Computed values

We ran rev-vdW-DF2 on the band of the Al-O stretch of O bonded to Al, C and Ru (one mode per cell) at the reacting site after the step AlMe2(OiPr) → AlMe(OiPr)* + Me* on bare Ru(0001) (1.0 nm² cell) (remark: not checked against measurements; the product may have lower forms) and found that its infrared intensity (per cell, field normal to the surface) is 1.7 km/mol.
When a Sr-on-In substitution in InP (charge -1, no free-carrier scattering, 1e20 defects/cm³) is calculated with HSE06 (partly with r2SCAN force constants) + T-matrix and Boltzmann transport (remark: the same calculation in r2SCAN missed its lab check on dopants that give free carriers; the defect's scattering is probably a little low), the lattice thermal conductivity at 300 K (free paths limited by boundaries to 20 nm) is 3.78 W/(m K), the lattice thermal conductivity at 300 K (free paths limited by boundaries to 100 nm) is 8.09 W/(m K) and the lattice thermal conductivity at 300 K (free paths limited by boundaries to 1000 nm) is 14.8 W/(m K).
When Ge (Fd-3m) with V on 0.781% of the Ge sites (3.4×10²⁰ cm⁻³) (periodic array of neutral dopants, at the undoped r2SCAN lattice, no spin-orbit coupling, conduction band edge taken at L) is calculated with r2SCAN meta-GGA (remark: not checked against measurements), the number of free holes per dopant is 1.
When the reaction Si-N + HBr → Si-Br + H-N of one molecule with one Si-N bond in amorphous SiBCN with 8% H (modelled as Si28B24N54C8H10) (at one 1.69 Å bond picked as typical, with the attacked Si bonded to 3 N and 1 C, and the leaving N to 1 H and 2 Si at angles of 110° and 123° to the bond) is calculated with rev-vdW-DF2 on r2SCAN+rVV10 geometries (remark: the same calculation in r2SCAN+rVV10 missed its lab check on reaction energies; the glass is a bond-switching model; other bonds change too; this glass's gap and easiest reactions may be those of defects; the molecule splits at another bond first), the reaction energy (from the free gas and the empty glass, negative if favourable) is 3.09 eV.
When one impact of a neutral 25 eV Ar atom on α-quartz SiO2(0001) with 9.7 geminal silanols per nm², F-substituted at 6.3 OH sites per nm² (incident along the normal, on a line that passes 0.42 Å from F at the top and 1.70 Å from H 0.1 Å below the top, slab at 0 K, at the moment of the greatest force on the projectile) is calculated with r2SCAN meta-GGA (remark: not checked against measurements; one trajectory, not a mean), the potential energy (relative to the slab at rest and the projectile far away) is 9.35 eV.
We ran r2SCAN on HSE06 geometries on an interstitial Ru atom in α-Al2O3 (No. 167) (charge 0, spin 1, about S6 symmetry, nucleus: Al with 6 O at 1.84 to 2.13 Å and 1 Ru at 2.20 Å, 2.2 Å from the atom with the most spin, mean of 2 alike) (remark: the ground state is unsure) and found that its quadrupole coupling eQVzz/h of ²⁷Al is -10.3 MHz and its net spin on the atom (in its Voronoi cell) is -0.010 electrons.
When a P-on-Ge substitution next to an interstitial O atom in zinc blende Si0.5Ge0.5 (an ordered alloy, charge 0, spin 1/2, about Cs symmetry, nucleus: P with 1 O at 1.59 Å and 3 Si at 2.31 to 2.32 Å, part of the defect and with the most spin) is calculated with PBEsol on HSE06 geometries (remark: this charge is never the stable one; probably depends on the cell's size; sensitive to the k-mesh), the net spin on the atom (in its Voronoi cell) is 0.080 electrons.
We ran B2GP-PLYP-D3(BJ)//ωB97X-D3(BJ) on the gas-phase ion-pair formation e⁻ + Pt(MeCp)HMe2 → Pt(MeCp)Me2⁺ + H⁻ + e⁻ (remark: not checked against measurements) and found that its thermochemical threshold energy at 0 K is 8.89 eV.